DFT results

NiPtRu2 (P4/mmm), ε = +2.4% along [100], all other strain components zero by r2SCAN+rVV10 -> density of states within about 0.2 eV of the Fermi level 1.578 states/eV per atom, mean Fermi velocity 3.212 10⁵ m/s
NiAs-type CrSb, (10-10) in-plane biaxial strain of +1.2% by PET-OMat-S (machine-learned potential) -> energy relative to the unstrained cell 2.204 meV/atom, mean in-plane stress, positive in tension 1.444 GPa
rhombohedral Bi2Se3 by r2SCAN+D3(BJ) -> computed smallest direct gap 0.396 eV; vs expt.: band gap 0.28 eV (tetradymite type)
NaCrO2 (C2/m), -1.5% biaxial strain in the (001) plane by MACE-MPA-0 (machine-learned potential) (remark: doubtful) -> energy relative to the unstrained cell 4.908 meV/atom, mean in-plane stress, positive in tension -4.964 GPa
Co2NiRu (P4/mmm), P = 6 GPa by GGA-PBE (remark: doubtful) -> magnetic moment 1.19 μB per atom
FeSi-type CoGe, P = 15 GPa by GGA-PBE -> lowest optical phonon at the zone centre (negative if imaginary) 152.8 cm⁻¹
InScN2 (P3m1) by GW (G0W0@PBE) -> computed band gap 2.15 eV
SiGe (P3m1), P = 2 GPa by Tersoff (force field) -> lowest optical phonon at the zone centre (negative if imaginary) 104.2 cm⁻¹